r2SCAN meta-GGA predicts that a disordered solid solution of ScNiPdSn [Fm3̄m] has a mean nearest neighbour distances (Sc–Ni) of 2.75 Å, a mean nearest neighbour distances (Sc–Pd) of 2.78 Å, a mean nearest neighbour distances (Ni–Sn) of 2.73 Å and a mean nearest neighbour distances (Pd–Sn) of 2.80 Å.

r²SCAN with HSE06 band edges gives hydrogen at an interstitial site (Hᵢ) in anhydrite (CaSO₄) [Cmcm] an emission width at 300 K (electron capture at charge 0) of 1.07 eV.

r²SCAN with HSE06 band edges gives a praseodymium-for-potassium substitution (PrK) in KTP-type KSnO(PO₄) (Wyckoff position 4a (0.13, 0.78, 0.26)) (remark: further charges may be stable) a zero phonon line (hole capture at charge 0) of 3.46 eV, a relaxation energy (hole capture at charge 0) of 1.57 eV, a mean phonon energy (hole capture at charge 0) of 58 meV, a classical barrier to nonradiative capture (hole capture at charge 0) of 0.57 eV, an emission peak if radiative (hole capture at charge 0) of 1.89 eV and an emission width at 300 K (hole capture at charge 0) of 0.79 eV.

HSE06 hybrid DFT predicts that a tantalum vacancy (VTa) in sulvanite-type Cu₃TaS₄ (remark: further charges may be stable) has a transition level above valence band (0/-1) of 0.91 eV, a transition level below conduction band (0/-1) of 2.01 eV, a transition level above valence band (-1/-2) of 1.86 eV, a transition level below conduction band (-1/-2) of 1.06 eV, a transition level above valence band (-2/-3) of 2.72 eV and a transition level below conduction band (-2/-3) of 0.20 eV.

r2SCAN meta-GGA predicts that the (101) surface of CaGa2Al2 [I4/mmm] (ending in Al over Ga) has a work function of 4.47 eV.

HSE06 hybrid DFT predicts that indium on the sulfur site (InS) in LaInS₃ [Pnma] (Wyck. 4c, x/a = 0.35, y/b = 0.25, z/c = 0.51) (remark: further charges may be stable) has a transition level above valence band (+3/+2) of 1.12 eV, a transition level below conduction band (+3/+2) of 0.67 eV, a transition level above valence band (+2/0) of 1.48 eV, a transition level below conduction band (+2/0) of 0.31 eV, a transition level above valence band (0/-1) of 1.50 eV and a transition level below conduction band (0/-1) of 0.29 eV.

r²SCAN with HSE06 band edges gives a niobium-for-carbon substitution (NbC) in 4H-SiC (Wyckoff position 2a (0, 0, 0.19)) a transition level above valence band (+2/+1) of 1.53 eV, a transition level below conduction band (+2/+1) of 1.61 eV, a transition level above valence band (+1/0) of 2.31 eV and a transition level below conduction band (+1/0) of 0.83 eV.

HSE06 hybrid DFT gives the hydrogen–oxygen complex (Hᵢ–Oᵢ) in alpha-Al₂O₃ (remark: the host may rearrange around H_i–O_i(-3); shallow levels aren't counted) a lowest stable charge of -3 e.

HSE06 on a learned potential's paths gives migration of the magnesium vacancy in MgIrGa₂ [P2₁/c] (path: the easiest) a migration barrier of 2.12 eV.

r²SCAN+U predicts that the (010) surface of nickelpicromerite (K₂Ni(SO₄)₂·6H₂O) (O termination above H) has a surface energy of 0.33 J/m2.

HSE06 hybrid DFT predicts that a nitrogen-for-oxygen substitution (NO) in Ba₂MgSi₂O₇ [C2/c] (reduced coordinates (0, 0.33, 0.25), position 4e) has a transition level above valence band (+1/0) of 0.80 eV, a transition level below conduction band (+1/0) of 5.45 eV, a transition level above valence band (0/-1) of 2.29 eV and a transition level below conduction band (0/-1) of 3.96 eV.

r2SCAN meta-GGA gives TiV₃O₈ [Cm] a computed whole band gap of the insulating spin of 3.37 eV.